Simulation summary

AM05 predicts that rhombohedral RbCd$_{2}$BO$_{3}$BrCl in R3 has an electron effective mass of 0.50 m_e.
LDA gives AgAlSnS4 in I-4 an electron effective mass of 0.24 m_e.
r2SCAN gives monoclinic YAgS$_{2}$ in C2 an electron effective mass of 0.51 m_e.
HSE06 gives rhombohedral Na$_{4}$ZnSb$_{2}$ in R-3m an electron effective mass of 0.18 m_e.
PBEsol gives tetragonal ordered Mg$_{0.25}$Cd$_{0.25}$Zn$_{0.5}$Se in I-42m an electron effective mass of 0.10 m_e.
PBEsol gives InPS2Se2 in P1 (remark: doubtful: two programs disagree under PBEsol) an electron effective mass of 1.14 m_e.
r2SCAN gives tetragonal Ba$_{2}$LaO$_{3}$F in P4/nmm an electron effective mass of 0.76 m_e.
PBEsol predicts that tetragonal K$_{4}$TlF$_{5}$ in I4 has an electron effective mass of 1.04 m_e.
r²SCAN+rVV10 predicts that CdPbSSe in P-6m2 (remark: doubtful) has an electron effective mass of 0.14 m_e.
PBEsol gives rhombohedral HgSnCl$_{6}$ in R-3 an electron effective mass of 0.40 m_e.
PBEsol predicts that tetragonal GaB$_{2}$N$_{2}$P in I-4m2 (remark: doubtful) has an electron effective mass of 0.40 m_e.
r2SCAN predicts that K2TlInI4 in P2/m has an electron effective mass of 0.43 m_e.
TASK predicts that tetragonal ordered In$_{0.25}$Ga$_{0.5}$Al$_{0.25}$Sb in P-42m has an electron effective mass of 0.06 m_e.
PBEsol predicts that orthorhombic K$_{2}$CsI$_{2}$Br in Immm has an electron effective mass of 0.35 m_e.
HISS gives triclinic KGaGeSeS$_{3}$ in P1 an electron effective mass of 0.46 m_e.
TASK predicts that trigonal ZrP$_{2}$O$_{6}$F$_{2}$ in P-3m1 (remark: doubtful) has an electron effective mass of 1.25 m_e.
PBEsol gives CsK3Ag2As2 in Pm an electron effective mass of 0.29 m_e.
sX-LDA gives tetragonal ordered BeSe$_{0.4}$Te$_{0.6}$ in I-4m2 an electron effective mass of 0.39 m_e.
PBEsol gives triclinic ordered SrAl$_{2}$Te$_{2.5}$Se$_{1.5}$ in P1 an electron effective mass of 0.39 m_e.
TASK gives tetragonal CaZn$_{3}$O$_{4}$ in P-4m2 an electron effective mass of 0.34 m_e.
PBEsol gives TiSiO4 in Pnc2 an electron effective mass of 2.28 m_e.
PBEsol predicts that tetragonal Sr$_{4}$SbBiO in I4mm has an electron effective mass of 0.20 m_e.
r2SCAN gives RbNaSe in P4/nmm an electron effective mass of 0.26 m_e.
PBEsol predicts that rhombohedral Cd$_{4}$BeS$_{4}$Se in R3m has an electron effective mass of 0.13 m_e.
r²SCAN+rVV10 predicts that tetragonal Cs$_{4}$Li$_{4}$PoTe$_{3}$ in I4mm (remark: doubtful) has an electron effective mass of 0.71 m_e.
HSE06 predicts that Sc2BiAsO6 in R3m has an electron effective mass of 0.65 m_e.
optB88-vdW gives rhombohedral Pb$_{2}$CdSnS$_{4}$ in R3m an electron effective mass of 0.18 m_e.
PBEsol gives BaSr2As2 in P-3m1 an electron effective mass of 0.63 m_e.
PBEsol gives trigonal BaVZnF$_{6}$ in P312 an electron effective mass of 0.56 m_e.
r²SCAN+D3(BJ)-ATM gives rhombohedral In$_{2}$ScAlAs$_{4}$ in R3m (remark: doubtful) an electron effective mass of 0.43 m_e.
HSE06 gives monoclinic ordered GaP$_{0.2}$Sb$_{0.8}$ in Cm an electron effective mass of 0.05 m_e.
SCAN predicts that cubic Li$_{2}$BeSi in F-43m has an electron effective mass of 0.40 m_e.